DFT results

According to transition-state theory on rev-vdW-DF2//r²SCAN+rVV10, the reaction O-[C3H9Si]* + Ru(acac)2(CO)2 → O-Ru(acac)(CO)2* + [C3H9Si]acac (Ru(acac)2(CO)2 = bis(acetylacetonato)dicarbonylruthenium) at a full inhibitor layer of (dimethylamino)trimethylsilane (bound by SiMe3(NMe2) + H* → SiC3H9* + C2H7N; 2.8 per nm²) on a-SiO2 with a surface OH coverage of 4.1 per nm² (A = 1.45 nm², P = 10 Pa) (remark: not checked against measurements; from a constrained structure, not a true saddle; one patch of a glass that a learned potential made; the slab has a lower form; with estimated vibrations) has a common logarithm of the forward reaction rate coefficient (per second, from the adsorbed state) at 250 °C of -27.8.